Simulation summary

r2SCAN predicts that cleavage through a sheet of Ta on Rh sites in the (111) plane of Rh (space group Fm-3m) (4.0 Ta per nm² or 1 per 4 primitive cells of the plane, neutral cell, cut between atomic planes 2.19 Å apart) (remark: this method missed its lab check; r2SCAN probably overstates the clean faces' magnetism) has a change in the relaxed work of separation per Ta atom (its segregation energy from the crystal to the new surface, negative if it embrittles) of 0.49 eV and a relative change in the relaxed work of separation (from the pure crystal's) of 6.9 %.
RPBE on rescaled r²SCAN geometries gives brittle cleavage along a (001) sheet of Ta solutes occupying Mo lattice sites in MoSi2 (space group No. 139) (C11b structure with 2.44 Ta atoms per nm² (equivalently 1 per 4 2D primitive cells), neutral cell, separation between planes 1.33 Å apart, both cleavage faces terminated by Si) (remark: not checked against measurements) a change in the relaxed work of separation per Ta atom (its segregation energy from the crystal to the new surface, negative if it embrittles) of -0.28 eV, a relative change in the relaxed work of separation (from the pure crystal's) of -2.5 % and a relaxed work of separation (both faces together) of 4.24 J/m².